DFT results

Compound & Symmetry & Case & Method & Remark & Pair binding energy (Sc$_\text{Hf}$′ + Sr$_\text{Hf}^{•}$ -> (Sc$_\text{Hf}$-Sr$_\text{Hf}$)$^{×}$, positive means attraction) [eV] \\
\hline
monoclinic HfO$_{2}$ & P2$_{1}$/c, No. 14 & Sr replacing Hf next to Sc replacing Hf & HSE06 & the host may rearrange around Sc_Hf–Sr_Hf(0); the host may rearrange around Sr_Hf(+1) & 0.95 \\